Within r²SCAN+rVV10, P63/mmc Nd(0001) on P63mc ZnO(0001)B, fit 2 is found to have a minimum interfacial distance of 2.39 angstrom and a dipole-induced potential shift at the interface of 0.521 eV. Pnma NiSi(001) grown on Pm-3m Ca<sub>3</sub>BiN(110) was studied in r²SCAN+rVV10, where its minimum interfacial distance equals 1.77 angstrom and its dipole-induced potential shift at the interface equals 3.15 eV. P-6m2 TaN(10-10) on P21/c ZrO2(110) was studied in r²SCAN+rVV10, where its minimum interfacial distance equals 1.93 angstrom and its dipole-induced potential shift at the interface equals 2.12 eV. Within r²SCAN+rVV10, P6<sub>3</sub>/mmc Ru(10-10) grown on P4/nmm SrHBr(001) is found to have a minimum interfacial distance of 2.53 angstrom and a dipole-induced potential shift at the interface of 0.757 eV. P6<sub>3</sub>/mmc Ru(10-10) grown on I4/mcm KN<sub>3</sub>(112) was studied in r²SCAN+rVV10, where its minimum interfacial distance equals 2.14 angstrom and its dipole-induced potential shift at the interface equals 2.64 eV. Within r²SCAN+rVV10, Fm-3m Pd(110) grown on P2<sub>1</sub>/c Sr<sub>2</sub>B<sub>2</sub>O<sub>5</sub>(001) is found to have a minimum interfacial distance of 2.14 angstrom and a dipole-induced potential shift at the interface of 2.10 eV. Pm-3m BaMoO3(110) on Ia-3 La2O3(110) was studied in r²SCAN+rVV10, where its minimum interfacial distance equals 2.36 angstrom and its dipole-induced potential shift at the interface equals 1.59 eV. Within r²SCAN+rVV10, Cmcm V<sub>2</sub>B<sub>3</sub>(010) grown on I4/mmm Ba<sub>2</sub>HfS<sub>4</sub>(001) is found to have a minimum interfacial distance of 2.51 angstrom and a dipole-induced potential shift at the interface of 0.974 eV. P-3m1 Sb<sub>2</sub>Te(0001) grown on P6<sub>3</sub>/mmc AuSn(0001) was studied in r²SCAN+rVV10, where its minimum interfacial distance equals 2.86 angstrom and its Φ(Sb<sub>2</sub>Te) − Φ(AuSn) equals -0.342 eV. Fm-3m Ag(100) grown on F-43m InSb(100) was studied in r²SCAN+rVV10, where its minimum interfacial distance equals 2.76 angstrom and its dipole-induced potential shift at the interface equals 0.136 eV. Within r²SCAN+rVV10, R-3m Bi<sub>4</sub>Se<sub>3</sub>(0001) grown on P2<sub>1</sub>/c XeF<sub>3</sub>(10-1) is found to have a minimum interfacial distance of 2.15 angstrom and a dipole-induced potential shift at the interface of -0.825 eV. Pm-3n W(100) grown on Pmc2<sub>1</sub> AlGaN<sub>2</sub>(010) [wurtzite (10-10)] was studied in r²SCAN+rVV10, where its minimum interfacial distance equals 2.05 angstrom and its dipole-induced potential shift at the interface equals 0.782 eV. Within r²SCAN+rVV10, I4/mmm In(101) grown on R-3 La<sub>4</sub>Ti<sub>3</sub>O<sub>12</sub>(0001) is found to have a minimum interfacial distance of 2.68 angstrom and a dipole-induced potential shift at the interface of 1.75 eV. Within r²SCAN+rVV10, P6<sub>3</sub>22 Ni<sub>3</sub>N(0001) grown on Pm-3m CsPbCl<sub>3</sub>(100) is found to have a minimum interfacial distance of 2.24 angstrom and a dipole-induced potential shift at the interface of 1.02 eV. Within r²SCAN+rVV10, Im-3m Cr(100) grown on P6<sub>3</sub>/mmc InSe(0001) is found to have a minimum interfacial distance of 2.49 angstrom and a dipole-induced potential shift at the interface of -1.36 eV. Within r²SCAN+rVV10, Fm-3m Cu(100) grown on Cmc2<sub>1</sub> Bi<sub>2</sub>GeO<sub>5</sub>(100) is found to have a minimum interfacial distance of 1.92 angstrom and a dipole-induced potential shift at the interface of 1.10 eV.